Computed values

* low-density amorphous InGaZnO4 (4.75 g/cm³), In atom (bonded to 4 O; 3.83 Å from the defect) at an O vacancy holding one H (charge +1; as H on metal; the missing O was bonded to 3 In; nearest metals In at 2.0 Å, In at 2.2 Å, In at 2.3 Å, Ga at 3.2 Å and Zn at 3.6 Å): DFT-r2SCAN (remark: such values missed their lab check, which had only other elements; a learned potential made the glass) ¹¹⁵In quadrupolar coupling constant C_Q -118 MHz, EFG asymmetry parameter η 0.70
* adsorbed SiI4 on the hydroxylated (-111) surface of monoclinic HfO2, with 2.3 terminal and 2.3 bridging OH groups per nm², coverage 0.76 per nm², reacted: split into SiI3 (on Hf and O) and I (on Hf), 1 I-Si bond opened: r2SCAN+rVV10 (remark: not checked against measurements; other products may be lower) adsorption energy of the reacted state relative to the gas-phase molecule (negative if exothermic) -2.65 eV
* methylated amorphous SiO2 (a model of SiOCH), with 2.8 Si-CH3 and 1.4 OH per nm², reaction O-H* + Hf(MeCp)2Me2 → O-Hf(MeCp)Me2* + MeCpH (Hf(MeCp)2Me2 = dimethylbis(methylcyclopentadienyl)hafnium), 1.45 nm² cell, gas at 10 Pa: transition-state theory on HSE06-D3(BJ)//r2SCAN+rVV10 (remark: r2SCAN+rVV10 missed its lab check on sticking probabilities; one patch of a glass that a learned potential made; the slab may have a lower form; with estimated vibrations) log10 of the net rate per site in s⁻¹ at 150 °C, ignoring competing reactions -8.1, log10 of the net rate per site in s⁻¹ at 250 °C, ignoring competing reactions -7.1, log10 of the net rate per site in s⁻¹ at 350 °C, ignoring competing reactions -6.3, log10 of the net rate per site in s⁻¹ at 450 °C, ignoring competing reactions -5.8
* clean (0001) facet of Ru, pentakis(dimethylamido)tantalum adsorbed on a full inhibitor layer of acetic acid (bound by AcOH → C2H3O2* + ½ H2; 7.6 per nm²), less one molecule per cell,, 1.57 nm² cell, gas at 10 Pa: transition-state theory on rev-vdW-DF2//r2SCAN+rVV10 (remark: not checked against measurements; with estimated vibrations) log₁₀ of the equilibrium fractional surface coverage of the undissociated molecule at 250 °C, reactions excluded -11.7
* Cl2 on the 2×1 reconstructed Si(100) surface terminated by one Cl per dimer atom, coverage 0.85 per nm², intact: r2SCAN+rVV10 (remark: not checked against measurements; at best metastable, as a reacted form is lower in r2SCAN+rVV10) adsorption energy, negative when adsorption is favourable -0.18 eV
* bare Mo(110), MoO2Cl2 adsorbed on a full inhibitor layer of isopropanol (bound by iPrOH → C3H7O* + ½ H2; 3.9 per nm²), less one molecule per cell,, 1.54 nm² cell, gas at 10 Pa: transition-state theory on optB88-vdW//r2SCAN+rVV10 (remark: not checked against measurements; the inhibitors move aside, over an unknown barrier; with estimated vibrations) log₁₀ of the equilibrium fractional surface coverage of the undissociated molecule at 400 °C, reactions excluded 0.0